Ge4MoTaTi4Zr2 (I4mm, #107)
functional: HSE06 hybrid DFT
heat of formation: -0.58 eV per atom

Ge4SSnTe4 (R-3m, #166)
functional: PET-OMAD-S (machine-learned potential)
heat of formation: -0.14 eV per atom

Pb2Se3TeZn2 (P3m1, #156)
functional: DFT (PBEsol)
heat of formation: -0.38 eV per atom

F2OPu2S (I222, #23)
functional: SevenNet-l3i5 (machine-learned potential)
heat of formation: -2.92 eV per atom

CoGe2Mn3V2 (R3m, #160)
functional: HSE06 hybrid DFT
remark: doubtful: it includes the strain energy of another functional's geometry
heat of formation: 0.23 eV per atom

CGe2Si5 (P3m1, #156)
functional: r2SCAN meta-GGA
heat of formation: 0.27 eV per atom

Hg2SbZr (I-4m2, #119)
functional: r2SCAN meta-GGA
heat of formation: -0.14 eV per atom

Se5Ta (Cmcm, #63)
functional: mBEEF
remark: doubtful: it includes the strain energy of another functional's geometry
heat of formation: -0.30 eV per atom

FeHf2Si (Cmcm, #63)
functional: TM
remark: doubtful: it includes the strain energy of another functional's geometry
heat of formation: -0.65 eV per atom

Ta3NbW2Ag2 (Pmm2)
functional: HSE06 hybrid DFT
heat of formation: 0.21 eV per atom

BrCN (Imm2, #44)
functional: r2SCAN+D3(BJ)
heat of formation: 0.40 eV per atom
expt.: BrCN (Pmmn): formation enthalpy = 33.58 kcal/mol (298 K)

CsPbSb (P63mc, #186)
functional: vdW-DF-C09
heat of formation: -0.43 eV per atom

Pb4SSe2SnTe2 (C2/m, #12)
functional: DFT (PBEsol)
heat of formation: -0.42 eV per atom

Pb6SSeTe4 (Cm, #8)
functional: AM05
remark: doubtful: it includes the strain energy of another functional's geometry
heat of formation: -0.40 eV per atom

Na2O4ScTi (P2/m, #10)
functional: optB88-vdW
remark: doubtful: it includes the strain energy of another functional's geometry
heat of formation: -3.07 eV per atom

Ge4IrRh (P4/mmm, #123)
functional: PET-OMAD-S (machine-learned potential)
heat of formation: -0.29 eV per atom

Cl2O3S2Sn (P3121, #152)
functional: TM
remark: doubtful: it includes the strain energy of another functional's geometry
heat of formation: -0.83 eV per atom

Pb3Se2Te2Zn (Pmm2, #25)
functional: MS-B86bl
remark: doubtful: it includes the strain energy of another functional's geometry
heat of formation: -0.37 eV per atom

CsCl-type uranium monoantimonide
functional: MS0
heat of formation: 0.01 eV per atom
expt.: USb (Fm-3m): formation enthalpy = -138.5 kJ/mol (298.15 K, direct reaction calorimetry)

Au3Ta (Pmmn, #59)
functional: OFR2
heat of formation: -0.04 eV per atom

CoFe6Ni6Pt2V (Cm, #8)
functional: r2SCAN meta-GGA
remark: doubtful
heat of formation: -0.09 eV per atom

Br5CuK4 (R3m, #160)
functional: DFT-LDA
remark: doubtful: it relaxed to a cell whose proportions differ from the given one's by over 8%
heat of formation: -1.63 eV per atom

CdMg5SSe5 (P3m1, #156)
functional: DFT (PBEsol)
heat of formation: -1.13 eV per atom

AuIO2Sr2 (R-3m, #166)
functional: LAK
remark: doubtful: it includes the strain energy of another functional's geometry
heat of formation: -2.21 eV per atom

Al3AsPSb (P3m1, #156)
functional: OFR2
remark: doubtful: it includes the strain energy of another functional's geometry
heat of formation: -0.41 eV per atom

MgS2Se2Zn3 (Fmm2, #42)
functional: r2SCAN meta-GGA
heat of formation: -1.06 eV per atom

Mg3HgZn2S6 (P1), P1 order with 50% unlike pairs
functional: WC
remark: doubtful: it includes the strain energy of another functional's geometry
heat of formation: -1.13 eV per atom

Cd3Zn2S5 (I-4m2)
functional: r2SCAN meta-GGA
heat of formation: -0.85 eV per atom

Ag4Cd2OSSn2Te6 (Cm, #8)
functional: r2SCAN meta-GGA
heat of formation: -0.33 eV per atom

Ge4NiPt4Ru (Amm2, #38)
functional: r2SCAN meta-GGA
heat of formation: -0.34 eV per atom

SnW2O8 (P-3m1)
functional: N12
remark: doubtful: it includes the strain energy of another functional's geometry
heat of formation: -1.92 eV per atom

AlBa2BrO3 (P4/nmm, #129)
functional: MS1
heat of formation: -2.81 eV per atom